{"formula": "W4S5Te3", "sg": "#156", "xc": "vdW-DF-cx", "volume [Å³ per atom]": 20}
{"formula": "BaSrZr2O6", "sg": "#123", "xc": "PBEsol", "volume [Å³ per atom]": 14}
{"formula": "NbMoTe4", "sg": "#187", "case": "+3.6% biaxial strain in the (0001) plane", "xc": "rev-vdW-DF2", "volume [Å³ per atom]": 27}
{"formula": "Pb2TiRuO6", "sg": "Pmm2", "case": "-1.6% biaxial strain in the (001) plane", "xc": "PBE", "volume [Å³ per atom]": 12}